Computed values

GeSiO4 (space group P2_1/c, No. 14), +1.5% uniaxial strain along [001], other dimensions held
functional: DFT (PBEsol)
mean electron mass: 0.34 electron masses

Pb3SnTi2O9 (space group Pmm2)
functional: DFT (PBE)
mean electron mass: 0.79 electron masses

SnSe (tin monoselenide), atomically thin sheet, -2% biaxial strain in its plane
functional: revPBE
remark: doubtful: the cell's symmetry or starting geometry may have kept it from a lower structure
mean electron mass: 0.12 electron masses

LiPb2O6I (space group Fm-3m, No. 225), +1.5% biaxial strain in the (111) plane
functional: DFT (PBE)
mean electron mass: 0.87 electron masses